Calculated properties

cubic Zr6Al2O(1 1 1) slab (Fm-3m) by r2SCAN meta-GGA => work function Φ 4.12 eV